First-principles data

binary-encounter-Bethe (BEB) theory on Hartree-Fock orbitals with an ωB97M-V threshold run on gaseous CMe, name: methylcarbon (remark: not checked against measurements) finished: Maxwellian electron-impact ionization rate coefficient at T_e = 2 eV = 1.8e-16 m³/s, Maxwellian electron-impact ionization rate coefficient at T_e = 3 eV = 1.2e-15 m³/s, Maxwellian electron-impact ionization rate coefficient at T_e = 5 eV = 7e-15 m³/s, Maxwellian electron-impact ionization rate coefficient at T_e = 10 eV = 3.5e-14 m³/s
binary-encounter-Bethe (BEB) theory on Hartree-Fock orbitals with an ωB97M-V threshold run on gaseous Si(allyl)H3, name: (allyl)silane (remark: not checked against measurements) finished: Maxwellian electron-impact ionization rate coefficient at T_e = 2 eV = 2.8e-16 m³/s, Maxwellian electron-impact ionization rate coefficient at T_e = 3 eV = 2.3e-15 m³/s, Maxwellian electron-impact ionization rate coefficient at T_e = 5 eV = 1.5e-14 m³/s, Maxwellian electron-impact ionization rate coefficient at T_e = 10 eV = 8e-14 m³/s
binary-encounter-Bethe (BEB) theory on Hartree-Fock orbitals with an ωB97M-V threshold run on gaseous As(vinyl), name: vinylarsenic (remark: not checked against measurements) finished: Maxwellian electron-impact ionization rate coefficient at T_e = 2 eV = 4.9e-16 m³/s, Maxwellian electron-impact ionization rate coefficient at T_e = 3 eV = 3.2e-15 m³/s, Maxwellian electron-impact ionization rate coefficient at T_e = 5 eV = 1.7e-14 m³/s, Maxwellian electron-impact ionization rate coefficient at T_e = 10 eV = 7.3e-14 m³/s
binary-encounter-Bethe (BEB) theory on Hartree-Fock orbitals with an ωB97M-V threshold run on gaseous TiCpBr3, name: tribromo(cyclopentadienyl)titanium (remark: not checked against measurements; Hartree-Fock's electronic state may differ from DFT's) finished: Maxwellian electron-impact ionization rate coefficient at T_e = 2 eV = 7.6e-16 m³/s, Maxwellian electron-impact ionization rate coefficient at T_e = 3 eV = 6e-15 m³/s, Maxwellian electron-impact ionization rate coefficient at T_e = 5 eV = 3.8e-14 m³/s, Maxwellian electron-impact ionization rate coefficient at T_e = 10 eV = 1.8e-13 m³/s
binary-encounter-Bethe (BEB) theory on Hartree-Fock orbitals with an ωB97M-V threshold run on gaseous GeMe3(NHMe), name: trimethyl(methylamino)germane (remark: not checked against measurements) finished: Maxwellian electron-impact ionization rate coefficient at T_e = 2 eV = 4.8e-16 m³/s, Maxwellian electron-impact ionization rate coefficient at T_e = 3 eV = 3.5e-15 m³/s, Maxwellian electron-impact ionization rate coefficient at T_e = 5 eV = 2.2e-14 m³/s, Maxwellian electron-impact ionization rate coefficient at T_e = 10 eV = 1.2e-13 m³/s
binary-encounter-Bethe (BEB) theory on Hartree-Fock orbitals with an ωB97M-V threshold run on gaseous WSF2, name: difluorosulfidotungsten (remark: not checked against measurements; Hartree-Fock's electronic state may differ from DFT's) finished: Maxwellian electron-impact ionization rate coefficient at T_e = 2 eV = 3.4e-16 m³/s, Maxwellian electron-impact ionization rate coefficient at T_e = 3 eV = 2.4e-15 m³/s, Maxwellian electron-impact ionization rate coefficient at T_e = 5 eV = 1.4e-14 m³/s, Maxwellian electron-impact ionization rate coefficient at T_e = 10 eV = 6.9e-14 m³/s
binary-encounter-Bethe (BEB) theory on Hartree-Fock orbitals with an ωB97M-V threshold run on gaseous GaH2(OtBu), name: (tert-butoxo)dihydridogallium (remark: not checked against measurements) finished: Maxwellian electron-impact ionization rate coefficient at T_e = 2 eV = 2.4e-16 m³/s, Maxwellian electron-impact ionization rate coefficient at T_e = 3 eV = 2.2e-15 m³/s, Maxwellian electron-impact ionization rate coefficient at T_e = 5 eV = 1.7e-14 m³/s, Maxwellian electron-impact ionization rate coefficient at T_e = 10 eV = 9.7e-14 m³/s
binary-encounter-Bethe (BEB) theory on Hartree-Fock orbitals with an ωB97M-V threshold run on gaseous SeO2Br2, name: dibromodioxoselenium (remark: not checked against measurements) finished: Maxwellian electron-impact ionization rate coefficient at T_e = 2 eV = 1.4e-16 m³/s, Maxwellian electron-impact ionization rate coefficient at T_e = 3 eV = 1.5e-15 m³/s, Maxwellian electron-impact ionization rate coefficient at T_e = 5 eV = 1.2e-14 m³/s, Maxwellian electron-impact ionization rate coefficient at T_e = 10 eV = 7.4e-14 m³/s